Computed values

Within r2SCAN on r2SCAN+rVV10 geometries, an O atom (in C5H3F6O2; bonded to C, and to Si of the surface; accepting an H bond from O) of reacted hexafluoroacetylacetone (enol) (turned into C5H3F6O2 (with H from the slab, on Si)) on fully H-covered Si(110) (one terminal H per top Si) (coverage 0.80 per nm²) (remark: other products may be lower) is found to have a Bader effective charge of oxygen in the ground state of -1.37 e, a Bader charge on core-ionised O, counting the hole's positive charge of -0.82 e and a Bader electrons gained by the adsorbate upon core-hole creation (overestimates the charge transfer) of 0.19.

Within r2SCAN on r2SCAN+rVV10 geometries, an O atom (bonded to C; one of 3 alike) of intact adsorbed dicobalt hexacarbonyl tert-butylacetylene on clean monoclinic ZrO$_2$($\bar{1}$11) slab (coverage 0.75 per nm²) (remark: at best metastable, as a reacted form is lower) is found to have a Bader effective charge of oxygen in the ground state of -1.21 e and a peak-to-peak variation of the initial-state oxygen 1s shift among like atoms of 0.23 eV.

An O atom (bonded to 2 Zr at 2.02 to 2.15 Å and 1 Hf at 2.29 Å; 2.1 Å from the defect's centre; 4.0 Å into the orthorhombic Hf0.5Zr0.5O2 from the electrode's outer plane that the polarization points towards) at an O vacancy (2.0 Å into the orthorhombic Hf0.5Zr0.5O2 from the electrode's outer plane that the polarization points towards) in a stack of metal–insulator–metal stack of o-Hf$_{0.5}$Zr$_{0.5}$O$_2$ with W(001) as both electrodes was studied in r2SCAN meta-GGA (remark: one small model of the interface), where its Bader atomic charge Q$_B$(O) in the electronic ground state equals -1.35 e and its electron gain Δn at the core-hole site (bands within ~1 eV of E$_F$) equals 0.00.

F$_{O}$-V$_{Al}$ in rhombohedral lanthanum aluminate in R$\bar{3}$c (charge -2) was studied in r2SCAN meta-GGA, where its average Bader charge of 2 O atoms 3.3 Å from the defect center equals -1.56 e, its average Bader charge of 2 O atoms 3.4 Å from the defect center equals -1.56 e, its Bader charge of one La atom 3.7 Å from the defect center equals 2.14 e, its Bader charge of one Al atom 3.9 Å from the defect center equals 2.51 e, its Bader charge of one Al atom 4.0 Å from the defect center equals 2.51 e and its Bader charge of one Al atom 4.8 Å from the defect center equals 2.51 e.

Al$_{Zr}$-Ta$_{Hf}$ in HZO in Pc (polar orthorhombic phase, Hf and Zr in alternate (001) planes, charge 0) was studied in r2SCAN meta-GGA, where its Bader charge of one O atom 1.3 Å from the defect center equals -1.23 e, its Bader charge of one O atom 1.7 Å from the defect center equals -1.42 e, its Bader charge of one O atom 2.3 Å from the defect center equals -1.29 e, its Bader charge of one O atom 2.5 Å from the defect center equals -1.42 e, its q$_{Bader}$(O) for one atom 2.6 Å from the defect center (lower of 2 distinct values at this distance) equals -1.42 e and its Bader charge of one O atom 2.6 Å from the defect center (higher value of the 2 types at that distance) equals -1.27 e.

Ca$_{Ga}$-H$_{i}$ in monoclinic gallium oxide (charge 0, on the Ga site with 6 O at 1.94 to 2.07 Å, atom: O with 2 Ga at 1.79 to 1.80 Å and 1 Ca at 2.15 Å, 2.2 Å from the defect) was studied in r2SCAN meta-GGA, where its ground-state partial charge on oxygen from Bader analysis equals -1.33 e and its defect-induced change in the Bader charge on oxygen equals -0.03 e.

An O atom (in Cl2MoO2; bonded to Mo, and to Ge of the surface) of reacted MoO2Cl2 (inserted into a surface Ge-Ge bond) on Ge(100)-(2×1), with one H on each dimer atom (coverage 0.78 per nm²) was studied in r2SCAN on r2SCAN+rVV10 geometries (remark: other products may be lower; less sure, as electrons probably drifted into a level that the hole pulls down), where its Bader charge on core-ionised O, counting the hole's positive charge equals -0.72 e and its Bader electrons gained by the adsorbate upon core-hole creation (overestimates the charge transfer) equals 0.42.

A surface O atom (bonded to Hf, and to O of the adsorbate; 0.3 Å above the adsorbate-free surface's top heavy atom) beside intact adsorbed O3 on clean monoclinic HfO$_2$(001) slab (coverage 0.95 per nm²) was studied in r2SCAN on r2SCAN+rVV10 geometries (remark: the surface is metastable, as it has a lower form; at best metastable, as a reacted form is lower; a bond of the surface opens; less sure, as electrons probably drifted into a level that the hole pulls down), where its Bader charge on core-ionised O, counting the hole's positive charge equals -0.39 e.

Within r2SCAN meta-GGA, V$_{Ge}$-H$_{i}$ in quartz-type germanium dioxide (charge -3, atom: O with 1 H at 1.06 Å and 1 Ge at 1.72 Å, 1.1 Å from the defect) is found to have a ground-state partial charge on oxygen from Bader analysis of -1.27 e and a defect-induced change in the Bader charge on oxygen of -0.01 e.

Within r2SCAN on r2SCAN+rVV10 geometries, a surface O atom (bonded to H and 2 La, and to Hf of the adsorbate; 0.1 Å below the adsorbate-free surface's top heavy atom) beside the adsorbed product of the step O-Hf(C5H5)(NMe2)2* + H2O → O-Hf(C5H5)(NMe2)(OH)* + HNMe2 (earlier: HfCp(NMe2)3 binds at O-H and loses NMe2 as HNMe2) on hydroxylated hexagonal La$_2$O$_3$(0001) (10.0 OH/nm²) (coverage 0.83 per nm²) (remark: one of several forms of this termination; the surface is metastable, as it has a lower form; the product may have lower forms) is found to have a Bader effective charge of oxygen in the ground state of -1.36 e.

A surface O atom (bonded to H and 2 In; donating an H bond to O; 0.6 Å below the adsorbate-free surface's top heavy atom) beside reacted SiMe3Cl (split into C3H9Si (on O) and Cl (on In)) on hydroxylated bixbyite In2O3(111), with 3.4 bridging OH per nm² (coverage 0.56 per nm²) was studied in r2SCAN on r2SCAN+rVV10 geometries (remark: other products may be lower), where its Bader effective charge of oxygen in the ground state equals -1.32 e and its Bader charge on core-ionised O, counting the hole's positive charge equals -0.81 e.

An O atom (in O3; bonded to O, and to Cl of the surface) of reacted O3 (turned into ClO3 (with Cl from the slab, on Si)) on α-cristobalite SiO$_2$(101) at a surface chlorine coverage of 4.9 nm⁻² (coverage 0.61 per nm²) was studied in r2SCAN on r2SCAN+rVV10 geometries (remark: other products may be lower), where its Bader effective charge of oxygen in the ground state equals -0.10 e.

Within r2SCAN on r2SCAN+rVV10 geometries, an O atom (bonded to C, and to Si of the surface; accepting an H bond from O) of intact adsorbed hexafluoroacetylacetone (enol) on clean β-Si$_3$N$_4$(0001) surface (coverage 0.67 per nm²) (remark: the surface is metastable, as it has a lower form; at best metastable, as a reacted form is lower) is found to have a Bader effective charge of oxygen in the ground state of -1.28 e, a Bader charge on core-ionised O, counting the hole's positive charge of -0.76 e and a Bader electrons gained by the adsorbate upon core-hole creation (overestimates the charge transfer) of 0.36.

Within r2SCAN on r2SCAN+rVV10 geometries, a surface O atom (bonded to Al, and to W of the adsorbate; 1.4 Å above the adsorbate-free surface's top heavy atom) beside reacted WOCl4 (split into Cl2OW (on Al and O) and 2 × Cl (on Al)) on clean α-Al$_2$O$_3$(0001) slab (coverage 0.73 per nm²) (remark: other products may be lower) is found to have a Bader effective charge of oxygen in the ground state of -1.08 e.

An O atom (in OH; bonded to H, and to 3 Ti of the surface) of reacted acetic acid (split into C2H3O (on Ti) and OH (on Ti)) on bare Ti(0001) surface (coverage 0.84 per nm²) was studied in r2SCAN on r2SCAN+rVV10 geometries (remark: other products may be lower), where its Bader effective charge of oxygen in the ground state equals -1.42 e, its Bader charge on core-ionised O, counting the hole's positive charge equals -0.98 e and its Bader electrons gained by the adsorbate upon core-hole creation (overestimates the charge transfer) equals 0.44.

Within r2SCAN on r2SCAN+rVV10 geometries, a surface O atom (bonded to Ir, and to Si of the adsorbate; 0.8 Å above the adsorbate-free surface's top heavy atom) beside intact adsorbed SiCl2 on Ir(111), with a quarter layer of O in fcc hollows (2×2) (coverage 0.98 per nm²) (remark: a bond of the surface opens) is found to have a Bader effective charge of oxygen in the ground state of -1.27 e and a Bader charge on core-ionised O, counting the hole's positive charge of -0.83 e.

a single O atom inserted into amorphous Ru$_{72}$B$_{28}$ (in one cell, at the most stable site, with nearby atoms Ru 2.02, Ru 2.06, Ru 2.08, Ru 2.24 Å away) was studied in r2SCAN meta-GGA (remark: a most stable site has a host atom moved to another place, and a lower one may have been missed; a learned potential made the glass), where its AIM charge of O equals -0.94 e, its approximate partial volume of O equals 7.4 Å^3 and its maximum host-atom displacement (B atom) equals 2.78 Å.

Within r2SCAN on r2SCAN+rVV10 geometries, an O atom (bonded to C, and to Cu of the surface; accepting an H bond from O) of intact adsorbed acetylacetone (enol) on bare Cu(100) surface (coverage 0.99 per nm²) is found to have a Bader effective charge of oxygen in the ground state of -1.20 e, a Bader charge on core-ionised O, counting the hole's positive charge of -0.75 e and a Bader electrons gained by the adsorbate upon core-hole creation (overestimates the charge transfer) of 0.73.

Oxygen trapped by the vanadium vacancy in vanadium aluminum carbide in P6$_3$/mmc (O next to 3 Al and 1 V) was studied in r2SCAN meta-GGA, where its partial charge on oxygen from Bader analysis equals -1.76 e and its volume of the O atom's Bader basin equals 12.8 Å^3.

Within r2SCAN on r2SCAN+rVV10 geometries, an O atom (in O2; bonded to O, and to 2 Pt of the surface) of reacted O3 (split into O2 (on Pt) and O (on Pt)) on bare Pt(111) surface (coverage 0.94 per nm²) (remark: other products may be lower) is found to have a Bader effective charge of oxygen in the ground state of -0.35 e, a Bader charge on core-ionised O, counting the hole's positive charge of -0.31 e and a Bader electrons gained by the adsorbate upon core-hole creation (overestimates the charge transfer) of 0.89.

An O atom (bonded to H and O) of intact adsorbed H2O2 on clean (110) surface of InP (coverage 0.68 per nm²) was studied in r2SCAN on r2SCAN+rVV10 geometries (remark: at best metastable, as a reacted form is lower; less sure, as electrons probably drifted into a level that the hole pulls down), where its Bader charge on core-ionised O, counting the hole's positive charge equals -0.40 e and its Bader electrons gained by the adsorbate upon core-hole creation (overestimates the charge transfer) equals 0.59.

Zr$_{Y}$-V$_{O}$ in cubic yttrium oxide (charge -1, on the Y site with 6 O at 2.25 to 2.33 Å) was studied in r2SCAN meta-GGA (remark: the ground state's spin is unsure; the vacancy's electrons may be shared out unevenly), where its Bader charge of one O atom 2.2 Å from the defect center equals -1.48 e, its Bader charge of one O atom 2.3 Å from the defect center equals -1.48 e, its Bader charge of one O atom 2.5 Å from the defect center equals -1.46 e, its Bader charge of one O atom 2.6 Å from the defect center equals -1.45 e, its Bader charge of one Y atom 2.8 Å from the defect center equals 1.79 e and its Bader charge of one Y atom 2.9 Å from the defect center equals 2.05 e.

Within r2SCAN on r2SCAN+rVV10 geometries, an O atom (in C6H18N3O3Ti; bonded to H and O; donating an H bond to O) of the adsorbed product of the step O-Ti(NMe2)3* + O3 → O-Ti(NMe2)2(NMeCH2-OOOH)* (earlier: Ti(NMe2)4 binds at O-H and loses NMe2 as HNMe2) on TiO$_2$(001) (anatase, hydroxylated, terminal OH at 4.7 nm⁻²) (coverage 0.78 per nm²) (remark: the real surface's full reconstruction is left out; the product may have lower forms) is found to have a Bader effective charge of oxygen in the ground state of -0.62 e.

Within r2SCAN meta-GGA, Mg$_{Sc}$-H$_{i}$ in bixbyite scandium oxide (charge 0, on the Sc site with 6 O at 2.08 to 2.16 Å, atom: O with 1 H at 1.02 Å, 1 Mg at 2.19 Å, 3 Sc at 2.21 to 2.36 Å and 1 O at 2.55 Å, 1.0 Å from the defect) is found to have a ground-state partial charge on oxygen from Bader analysis of -1.46 e and a defect-induced change in the Bader charge on oxygen of -0.08 e.